Simulation summary

crystal	case	functional	remark	result
clean ruthenium (0001) surface	reaction [C2H3O2]* + Ru(dmbd)(CO)3 → [C2H3O2]Ru(dmbd)(CO)2* + CO (Ru(dmbd)(CO)3 = tricarbonyl(2,3-dimethylbutadiene)ruthenium) at a full inhibitor layer of acetic acid (bound by AcOH → C2H3O2* + ½ H2; 7.6 per nm²), less one molecule per cell,, lateral cell area: 1.57 nm²	r2SCAN+rVV10	not checked against measurements; from a constrained structure, not a true saddle; the true top may be higher	transition-state energy (relative to the separated reactants) 2.08 eV; activation barrier (from the adsorbed state) 2.62 eV
methylated amorphous SiO2 (a model of SiOCH), with 2.8 Si-CH3 and 1.4 OH per nm²	reaction Ru(tmm)(CO)3 → Ru(tmm)(CO)2* + CO (Ru(tmm)(CO)3 = tricarbonyl(trimethylenemethane)ruthenium) at a full inhibitor layer of butylphosphonic acid (bound by BuPO3H2 + OH* → PC4H10O3* + H2O; 0.7 per nm²), 1.45 nm² cell	HSE06-D3(BJ)//r2SCAN+rVV10	not checked against measurements; one patch of a glass that a learned potential made; the slab may have a lower form	transition-state energy (relative to the separated reactants) 1.24 eV; activation barrier (from the adsorbed state) 1.90 eV; shift of the transition-state energy by the inhibitor (inhibited less uninhibited surface, each at its best site) 0.08 eV; reaction energy (from the separated reactants to the adsorbed products) 1.15 eV; reaction energy (from the separated reactants to the separated products) 1.35 eV